First-principles data

## Ba1 H4 Sr1 [P4/mmm, #123]
DFT (PBE) results
enthalpy of formation: -0.50 eV per atom

## HfZrGa [Ima2]
DFT (PBE) results
remark: doubtful: it includes the strain energy of another functional's geometry
enthalpy of formation: -0.40 eV per atom

## Sn6O [P-31c]
DFT (PBE) results
enthalpy of formation: -0.07 eV per atom

## thallium tetrafluoroaluminate [I4/mcm, #140]
DFT (PBEsol) results
enthalpy of formation: -2.99 eV per atom